orthorhombic Rb2S3 (Cmc21), constrained to the K2S3 lattice; TPSS (remark: doubtful); hole effective mass m_h* harmonically averaged over directions: 2.509 mₑ
monoclinic CaBrCl (P2/m), (001) biaxial strain, ε = -2.4%; PBE+D3(BJ) (remark: doubtful); hole effective mass m_h* harmonically averaged over directions: 1.335 mₑ
monoclinic V2CaO6 (C2/m); SCAN; hole effective mass m_h* harmonically averaged over directions: 5.657 mₑ
monoclinic AlLuLa2O6 (C2/m); DFT-PBE; hole effective mass m_h* harmonically averaged over directions: 1.371 mₑ
tetragonal TiSrO3, (001) in-plane biaxial strain of -3%, no out-of-plane cell relaxation; AM05+U (remark: doubtful); hole effective mass m_h* harmonically averaged over directions: 1.676 mₑ
monoclinic ZnMg4Se5 (C2/m); DFT-PBEsol; hole effective mass m_h* harmonically averaged over directions: 0.535 mₑ
rhombohedral Zn3Cd2S3Se2 (R3m), (0001) in-plane biaxial strain of +1.6%, no out-of-plane cell relaxation; DFT (LDA); hole effective mass m_h* harmonically averaged over directions: 0.278 mₑ; elastic strain energy: 4.992 meV per atom; half-trace of the in-plane stress tensor (compression negative): 2.420 GPa
AlN; revPBE; hole effective mass m_h* harmonically averaged over directions: 0.680 mₑ
tetragonal Al2ScLaO6 (P4/mmm); DFT-PBE (remark: doubtful); hole effective mass m_h* harmonically averaged over directions: 1.398 mₑ
Ti2N2O (Cmc21); PW91 (remark: doubtful); hole effective mass m_h* harmonically averaged over directions: 1.827 mₑ
rhombohedral ZrHf2S6 (R-3), (0001) in-plane biaxial strain of +2.25%, no out-of-plane cell relaxation; PBE+D3(BJ); hole effective mass m_h* harmonically averaged over directions: 0.732 mₑ; elastic strain energy: 10.74 meV per atom; half-trace of the in-plane stress tensor (compression negative): 3.501 GPa
SnGeO4 (F-43m); DFT-PBEsol (remark: doubtful); hole effective mass m_h* harmonically averaged over directions: 2.614 mₑ